[r2SCAN+rVV10] C10H14N8O4S2 (P21/c): splitting of the top two valence bands = 0.00 eV
[r2SCAN+rVV10] arsenic triacetate (R3c): splitting of the top two valence bands = 0.00 eV
[r2SCAN+rVV10] C8H12Cd2O11 (P-1): splitting of the top two valence bands = 0.02 eV
[r2SCAN+rVV10] sodium dipotassium citrate (P-1): splitting of the top two valence bands = 0.02 eV
[DFT (r2SCAN)] Ba2CrO5 (I4mm): splitting of the top two valence bands = 0.54 eV
[DFT (r2SCAN)] Sr2Al2O5 (Ima2): splitting of the top two valence bands = 0.35 eV
[DFT (r2SCAN)] Cs2AgClF8 (Immm): splitting of the top two valence bands = 0.64 eV
[r2SCAN+rVV10] C12H10Cl2N2O6 (P-1): splitting of the top two valence bands = 0.18 eV